Relaxed structures from a DFT study of B on Be's site next to a vacancy of Be in BeO (P63mc)

They can include metastable forms, forms that only their symmetry keeps from distorting, and reference structures, such as a clean host or a free molecule. Many lattices were held, and may come from another functional. Learned potentials proposed many of the starting structures, and made any amorphous part.

A supercell with the defect (1 B, 110 Be and 112 O atoms, charge -1), relaxed in r2SCAN:
223
Lattice="-1.3454 -11.6513 4.3706 -9.4176 -6.9908 -4.3706 9.4176 2.3303 -8.7411" pbc="T T T"
O 0.006 -7.759 -11.456
O -1.347 -5.435 -11.461
O 1.351 -5.431 -11.457
O 2.696 -3.104 -11.463
Be -0.001 -6.222 -10.932
Be 1.35 -3.881 -10.927
O -1.343 -13.2 -9.278
O 1.344 -8.551 -9.279
O -2.694 -6.209 -9.273
O 0 -6.209 -9.274
O 2.683 -6.22 -9.277
O 1.335 -3.88 -9.275
O 3.997 -3.885 -9.275
O 5.376 -1.55 -9.28
O 0.021 -10.887 -9.248
O -1.348 -8.521 -9.245
Be -1.348 -10.098 -8.784
Be -1.343 -14.751 -8.746
Be 0.003 -12.423 -8.741
Be 1.343 -10.104 -8.741
Be -2.686 -7.769 -8.742
Be -0.006 -7.771 -8.75
Be 2.686 -7.774 -8.748
Be -4.034 -5.441 -8.741
Be -1.347 -5.439 -8.748
Be 1.345 -5.436 -8.749
Be 4.039 -5.435 -8.748
Be 2.689 -3.107 -8.742
Be 5.424 -3.124 -8.747
Be 4.049 -0.784 -8.742
Be 6.762 -0.805 -8.747
Be 8.071 1.55 -8.747
O -1.345 -14.757 -7.091
O -2.696 -12.433 -7.083
O -0.001 -12.432 -7.084
O 2.692 -12.429 -7.093
O -4.045 -10.098 -7.082
O -1.347 -10.098 -7.089
O 1.349 -10.096 -7.083
O 4.036 -10.104 -7.092
O -5.385 -7.771 -7.089
O -2.694 -7.764 -7.079
O 0.005 -7.766 -7.088
O 2.69 -7.769 -7.09
O 5.379 -7.775 -7.086
O -4.035 -5.439 -7.088
O -1.346 -5.436 -7.093
O 1.346 -5.435 -7.094
O 4.033 -5.439 -7.089
O 6.722 -5.447 -7.085
O -0.002 -3.107 -7.086
O 2.684 -3.104 -7.086
O 5.372 -3.104 -7.084
O 4.03 -0.771 -7.088
O 6.719 -0.771 -7.084
O 8.073 -3.108 -6.922
Be -2.689 -15.539 -6.56
Be -4.038 -13.206 -6.554
Be -1.346 -13.206 -6.555
Be 1.35 -13.205 -6.553
Be -5.386 -10.875 -6.55
Be -2.689 -10.873 -6.563
Be -0.003 -10.874 -6.564
Be 2.693 -10.879 -6.553
Be -4.038 -8.545 -6.553
Be -1.345 -8.549 -6.568
Be 1.347 -8.545 -6.56
Be 4.038 -8.549 -6.556
Be -5.383 -6.214 -6.553
Be -2.689 -6.214 -6.551
Be 0 -6.214 -6.578
Be 2.694 -6.213 -6.564
Be 5.388 -6.209 -6.56
Be -1.345 -3.887 -6.551
Be 1.347 -3.883 -6.559
Be 4.046 -3.879 -6.563
Be 6.762 -3.861 -6.587
Be 2.693 -1.553 -6.556
Be 5.393 -1.561 -6.564
Be 8.069 -1.596 -6.588
Be 6.728 0.764 -6.562
O -5.378 -15.536 -4.903
O -2.692 -15.532 -4.906
O -6.702 -13.204 -4.908
O -4.032 -13.203 -4.904
O -1.346 -13.203 -4.902
O 1.342 -13.201 -4.903
O -5.38 -10.873 -4.904
O -2.688 -10.871 -4.903
O -0.001 -10.872 -4.905
O 2.684 -10.87 -4.902
O 5.362 -10.84 -4.905
O -6.721 -8.544 -4.905
O -4.034 -8.543 -4.905
O -1.337 -8.539 -4.903
O 1.34 -8.538 -4.898
O 4.026 -8.536 -4.903
O 6.727 -8.534 -4.905
O -5.375 -6.215 -4.905
O -2.675 -6.209 -4.893
O 0.001 -6.214 -4.929
O 2.68 -6.212 -4.9
O 5.372 -6.216 -4.901
O -1.341 -3.899 -4.894
O 1.342 -3.894 -4.902
O 4.027 -3.886 -4.902
O 6.704 -3.896 -4.873
O 2.688 -1.558 -4.902
O 5.38 -1.555 -4.899
Be -6.727 -14.759 -4.369
Be -4.034 -14.758 -4.369
Be -1.348 -14.758 -4.371
Be -5.378 -12.426 -4.367
Be -2.688 -12.425 -4.371
Be 0.003 -12.426 -4.372
Be -6.735 -10.1 -4.369
Be -4.036 -10.096 -4.369
Be -1.343 -10.094 -4.374
Be 1.344 -10.098 -4.373
Be 4.036 -10.096 -4.37
Be -8.07 -7.759 -4.368
Be -5.379 -7.767 -4.365
Be -2.69 -7.767 -4.365
Be -0.001 -7.752 -4.401
Be 2.691 -7.766 -4.371
Be 5.38 -7.766 -4.374
Be -4.029 -5.435 -4.362
Be -1.325 -5.449 -4.364
Be 1.331 -5.445 -4.399
Be 4.034 -5.435 -4.375
Be 6.724 -5.431 -4.374
Be -2.69 -3.114 -4.362
Be -0.001 -3.107 -4.364
Be 2.69 -3.112 -4.372
Be 5.383 -3.112 -4.371
Be 1.345 -0.778 -4.368
Be 4.04 -0.783 -4.372
O -8.07 -17.089 -2.72
O -6.726 -14.759 -2.724
O -4.033 -14.759 -2.718
O -8.08 -12.434 -2.747
O -5.38 -12.43 -2.72
O -2.688 -12.425 -2.72
O -0.001 -12.422 -2.718
O -6.727 -10.1 -2.722
O -4.036 -10.103 -2.721
O -1.335 -10.081 -2.721
O 1.336 -10.079 -2.72
O 4.03 -10.093 -2.715
O -5.378 -7.768 -2.718
O -2.689 -7.782 -2.733
O 2.691 -7.767 -2.716
O 5.379 -7.767 -2.718
O 0.004 -7.663 -2.713
O -1.217 -5.51 -2.669
O 1.257 -5.493 -2.713
O -4.017 -5.434 -2.732
O 4.016 -5.439 -2.719
O -2.684 -3.125 -2.733
O 0.013 -3.101 -2.733
O 2.679 -3.124 -2.72
O 1.349 -0.774 -2.721
Be -8.083 -15.524 -2.196
Be -5.384 -15.535 -2.184
Be -9.461 -13.18 -2.203
Be -6.742 -13.202 -2.196
Be -4.037 -13.204 -2.182
Be -1.345 -13.203 -2.184
Be -8.089 -10.882 -2.2
Be -5.385 -10.877 -2.184
Be -2.691 -10.87 -2.183
Be -0.001 -10.87 -2.181
Be 2.692 -10.876 -2.185
Be 4.043 -8.551 -2.181
Be -6.727 -8.545 -2.185
Be -4.037 -8.547 -2.171
Be -1.373 -8.534 -2.17
Be 1.365 -8.541 -2.165
Be -5.369 -6.21 -2.172
Be 2.698 -6.232 -2.165
Be -4.023 -3.891 -2.174
Be 1.322 -3.864 -2.169
Be 0.001 -1.551 -2.17
Be 2.687 -1.555 -2.182
Be -2.697 -6.24 -2.103
B 0.017 -6.224 -2.143
Be -1.326 -3.866 -2.103
O 0.141 -6.296 -0.733
O -2.832 -6.302 -0.577
O -1.34 -3.717 -0.578
O -9.409 -17.854 -0.535
O -8.069 -15.535 -0.541
O -5.38 -15.536 -0.541
O -6.725 -13.207 -0.54
O -4.032 -13.21 -0.536
O -1.345 -13.208 -0.537
O -5.386 -10.887 -0.534
O -2.688 -10.88 -0.536
O 0 -10.878 -0.535
O 2.691 -10.88 -0.533
O -4.058 -8.583 -0.533
O 1.358 -8.566 -0.538
O -1.344 -8.547 -0.546
O 1.348 -3.884 -0.546
O 0.022 -1.515 -0.533
Be -8.066 -17.083 0
Be -6.727 -14.759 -0.002
Be -5.383 -12.436 -0.001
Be -2.69 -12.431 0.005
Be -4.042 -10.104 0.003
Be -1.347 -10.09 0.001
Be 1.347 -10.103 0.003
Be -2.7 -7.726 0
Be -0.015 -7.741 -0.028
Be 1.314 -5.437 -0.028
Be -0.041 -3.12 0
O -1.343 -10.097 1.649
O 0.001 -7.759 1.623
O -2.689 -12.431 1.652
Be -4.033 -13.218 2.199
Be -2.69 -10.874 2.187
Be 0 -10.87 2.187
Be -1.348 -8.526 2.172
